r²SCAN run on Ni4Zn3 (space group No. 148) finished: worst-axis resistivity scaling figure of merit ρ0 × λ = 15.0 ×10⁻¹⁶ Ω m²
r²SCAN run on Ba2In3Ge2 (space group No. 12) finished: worst-axis resistivity scaling figure of merit ρ0 × λ = 33.4 ×10⁻¹⁶ Ω m²
r²SCAN run on Sc6SiTe5 (space group No. 12) finished: worst-axis resistivity scaling figure of merit ρ0 × λ = 29.2 ×10⁻¹⁶ Ω m², current spin polarisation P = -37 %
r²SCAN+rVV10 run on Ta5S8 (space group No. 12) finished: worst-axis resistivity scaling figure of merit ρ0 × λ = 164 ×10⁻¹⁶ Ω m²
r²SCAN run on YCo2GeB (space group No. 107) finished: worst-axis resistivity scaling figure of merit ρ0 × λ = 18.8 ×10⁻¹⁶ Ω m²
r²SCAN run on ZrNbRu2Si2 (space group No. 6) finished: worst-axis resistivity scaling figure of merit ρ0 × λ = 51.9 ×10⁻¹⁶ Ω m²
r²SCAN run on LaNi6Ga4 (space group No. 187) finished: worst-axis resistivity scaling figure of merit ρ0 × λ = 17.0 ×10⁻¹⁶ Ω m²
r²SCAN run on Ca2Ni6P5 (space group No. 139) finished: worst-axis resistivity scaling figure of merit ρ0 × λ = 19.0 ×10⁻¹⁶ Ω m²
r²SCAN+rVV10 run on Ag2As2Se5 (space group No. 12) finished: worst-axis resistivity scaling figure of merit ρ0 × λ = 195 ×10⁻¹⁶ Ω m²
r²SCAN run on Pd6Sb2Se (space group P-62m) finished: worst-axis resistivity scaling figure of merit ρ0 × λ = 13.4 ×10⁻¹⁶ Ω m²
r²SCAN run on ordered LaAg2Ga1.5Al0.5 (space group No. 115) finished: worst-axis resistivity scaling figure of merit ρ0 × λ = 17.0 ×10⁻¹⁶ Ω m²
r²SCAN run on ZrPd7As2 (space group No. 139) finished: worst-axis resistivity scaling figure of merit ρ0 × λ = 30.6 ×10⁻¹⁶ Ω m²
r²SCAN run on YPt7Sn2P2 (space group I4/mmm) finished: worst-axis resistivity scaling figure of merit ρ0 × λ = 29.2 ×10⁻¹⁶ Ω m²
r²SCAN run on Pd4BiAs2 (space group P42/mnm) finished: worst-axis resistivity scaling figure of merit ρ0 × λ = 25.0 ×10⁻¹⁶ Ω m²
r²SCAN run on Y3Ir2Si (space group No. 62) finished: worst-axis resistivity scaling figure of merit ρ0 × λ = 39.6 ×10⁻¹⁶ Ω m²
r²SCAN+rVV10 run on CaSnSb2 (space group No. 140) finished: worst-axis resistivity scaling figure of merit ρ0 × λ = 60.7 ×10⁻¹⁶ Ω m²
r²SCAN run on Zr2TaAg (space group No. 47) finished: worst-axis resistivity scaling figure of merit ρ0 × λ = 17.5 ×10⁻¹⁶ Ω m²
r²SCAN run on NiRuGe2 (space group No. 26) finished: worst-axis resistivity scaling figure of merit ρ0 × λ = 106 ×10⁻¹⁶ Ω m²
r²SCAN run on TiAu4Al (space group Cmmm) finished: worst-axis resistivity scaling figure of merit ρ0 × λ = 33.2 ×10⁻¹⁶ Ω m²
r²SCAN run on IrPd3B2 (space group No. 6) finished: worst-axis resistivity scaling figure of merit ρ0 × λ = 26.5 ×10⁻¹⁶ Ω m²
r²SCAN run on LaPdCuSb2 (space group P4/nmm) finished: worst-axis resistivity scaling figure of merit ρ0 × λ = 29.1 ×10⁻¹⁶ Ω m²
r²SCAN run on LaPd2Ga5 (space group No. 71) finished: worst-axis resistivity scaling figure of merit ρ0 × λ = 20.5 ×10⁻¹⁶ Ω m²
r²SCAN+U run on Cu3Co4ZrO12 (space group No. 71) finished: worst-axis resistivity scaling figure of merit ρ0 × λ = 703 ×10⁻¹⁶ Ω m², current spin polarisation P = 58 %
r²SCAN run on Sr4PdPt (space group No. 141) finished: worst-axis resistivity scaling figure of merit ρ0 × λ = 90.4 ×10⁻¹⁶ Ω m²
r²SCAN run on Sc6Si2BiSe3 (space group No. 12) finished: worst-axis resistivity scaling figure of merit ρ0 × λ = 40.5 ×10⁻¹⁶ Ω m²
r²SCAN run on LaRhPtGe2 (space group No. 129) finished: worst-axis resistivity scaling figure of merit ρ0 × λ = 128 ×10⁻¹⁶ Ω m²
r²SCAN run on Mg4Au2Ge (space group No. 166) finished: worst-axis resistivity scaling figure of merit ρ0 × λ = 16.8 ×10⁻¹⁶ Ω m²
r²SCAN run on YPdPtAl (space group P-6m2) finished: worst-axis resistivity scaling figure of merit ρ0 × λ = 20.6 ×10⁻¹⁶ Ω m²
r²SCAN+rVV10 run on Sr2Pd3PtBi4 (space group No. 115) finished: worst-axis resistivity scaling figure of merit ρ0 × λ = 68.2 ×10⁻¹⁶ Ω m²
r²SCAN run on Y3Ni2Ge3 (space group Cmcm) finished: worst-axis resistivity scaling figure of merit ρ0 × λ = 44.4 ×10⁻¹⁶ Ω m²
r²SCAN run on Zr2Ru3Ga2 (space group No. 12) finished: worst-axis resistivity scaling figure of merit ρ0 × λ = 28.9 ×10⁻¹⁶ Ω m²
r²SCAN run on Zr3C2N (space group No. 139) finished: worst-axis resistivity scaling figure of merit ρ0 × λ = 15.2 ×10⁻¹⁶ Ω m²